Computed values

formula; system; functional; remark; result
silicon (100) surface in the 2×1 reconstruction with one hydrogen atom at each end of every dimer; "etch step (*Si)SiBr3 + HBr(g) → *SiH + SiBr4(g) (HBr breaking the last Si-Si back bond; once the site has reacted with 2 HBr), simulation cell of 1.18 nm²"; transition-state theory on r2SCAN+rVV10; "this method missed its lab check on barriers; a lower path may exist"; "log10 of the reaction rate per free site in s⁻¹ from the gas phase at 1 Torr and 25 °C -24.9; log10 of the reaction rate per free site in s⁻¹ from the gas phase at 1 Torr and 250 °C -13.0; log10 of the reaction rate per free site in s⁻¹ from the gas phase at 1 Torr and 600 °C -6.5; common logarithm of the rate coefficient in s⁻¹ for crossing the barrier from the adsorbed state at 25 °C -19.0; common logarithm of the rate coefficient in s⁻¹ for crossing the barrier from the adsorbed state at 250 °C -5.8"
(2×1)-reconstructed Si0.5Ge0.5(100) surface with each dimer atom terminated by one hydrogen atom; etch step (*Ge)(*GeH)(*Si)SiF + HF(g) → (*Ge)(*GeH)SiF2 + *SiH (HF breaking the Si-Si back bond), 1.22 nm² surface cell, reaction at Si breaking its 2.36 Å bond, initial-state bond distances 1.61 Å (F), 2.36 Å (Si), 2.40 Å (Ge) and 2.46 Å (Ge); transition-state theory on HSE06-D3(BJ)//r2SCAN+rVV10 with a ωB97M-V cluster correction; "r2SCAN+rVV10 missed its lab check on barriers; one random arrangement of the alloy"; "log10 of the reaction rate per free site in s⁻¹ from the gas phase at 1 Torr and 25 °C -19.9; log10 of the reaction rate per free site in s⁻¹ from the gas phase at 1 Torr and 250 °C -10.1; log10 of the reaction rate per free site in s⁻¹ from the gas phase at 1 Torr and 600 °C -4.7; common logarithm of the rate coefficient in s⁻¹ for crossing the barrier from the adsorbed state at 25 °C -15.5; common logarithm of the rate coefficient in s⁻¹ for crossing the barrier from the adsorbed state at 250 °C -3.5; common logarithm of the rate coefficient in s⁻¹ for crossing the barrier from the adsorbed state at 600 °C 2.9"
(101) surface of α-cristobalite SiO2 with a single-silanol density of 4.9 nm⁻²; etch step (*O)3SiBr + H2O(g) → (*O)2SiBr(OH) + *OH (H2O breaking the Si-O back bond), simulation cell of 1.63 nm²; transition-state theory on HSE06-D3(BJ)//r2SCAN+rVV10 with a CCSD(T) cluster correction; "r2SCAN+rVV10 missed its lab check on barriers; a lower path may exist"; "log10 of the reaction rate per free site in s⁻¹ from the gas phase at 1 Torr and 25 °C -22.8; log10 of the reaction rate per free site in s⁻¹ from the gas phase at 1 Torr and 250 °C -12.3; log10 of the reaction rate per free site in s⁻¹ from the gas phase at 1 Torr and 600 °C -6.6; common logarithm of the rate coefficient in s⁻¹ for crossing the barrier from the adsorbed state at 25 °C -21.6; common logarithm of the rate coefficient in s⁻¹ for crossing the barrier from the adsorbed state at 250 °C -7.3; common logarithm of the rate coefficient in s⁻¹ for crossing the barrier from the adsorbed state at 600 °C 0.2"
stepped (000-1) surface of 4H-SiC (bilayer step height), all other surface sites capped by H; "reaction C2H2(g) → C2H2* (addition to dangling bonds; one C atom bonds to the bare site) at a bare Si atom at a step's edge, next to an H-covered Si atom, in-plane cell area 2.62 nm²"; transition-state theory on rev-vdW-DF2//r2SCAN+rVV10; "r2SCAN+rVV10 missed its lab check on barriers; a lower path may exist"; "log10 of the reaction rate per free site in s⁻¹ from the gas at 1 Torr and 1100 °C 4.4; log10 of the reaction rate per free site in s⁻¹ from the gas at 1 Torr and 1350 °C 4.4; log10 of the reaction rate per free site in s⁻¹ from the gas at 1 Torr and 1600 °C 4.4"
Ge(110), with one H on each top Ge atom; etch step (*Ge)(*GeH)2GeF + H2O(g) → (*Ge)(*GeH)GeF(OH) + *GeH2 (H2O breaking the Ge-Ge chain bond), 1.36 nm² cell; transition-state theory on rev-vdW-DF2//r2SCAN+rVV10; r2SCAN+rVV10 missed its lab check on barriers; "log10 of the reaction rate per free site in s⁻¹ from the gas phase at 1 Torr and 25 °C -23.1; log10 of the reaction rate per free site in s⁻¹ from the gas phase at 1 Torr and 250 °C -12.2; log10 of the reaction rate per free site in s⁻¹ from the gas phase at 1 Torr and 600 °C -6.2; common logarithm of the rate coefficient in s⁻¹ for crossing the barrier from the adsorbed state at 25 °C -17.8; common logarithm of the rate coefficient in s⁻¹ for crossing the barrier from the adsorbed state at 250 °C -5.3"
β-Si3N4(10-10) with 4.5 NH2 and 4.5 NH per nm²; reaction NH2* + H2S → SH* + NH3 (surface group's replacement), 1.32 nm² cell; transition-state theory on ωB97M-V//r2SCAN+rVV10 with a CCSD(T) cluster correction; not checked against measurements; "log10 of the reaction rate per free site in s⁻¹ from the gas at 1 Torr and 100 °C -9.0; log10 of the reaction rate per free site in s⁻¹ from the gas at 1 Torr and 200 °C -6.8; log10 of the reaction rate per free site in s⁻¹ from the gas at 1 Torr and 300 °C -5.3; log10 of the reaction rate per free site in s⁻¹ from the gas at 1 Torr and 400 °C -4.3; log k (base 10, s⁻¹) relative to an intermediate as the starting state, T = 100 °C -1.4; log k (base 10, s⁻¹) relative to an intermediate as the starting state, T = 200 °C 1.5"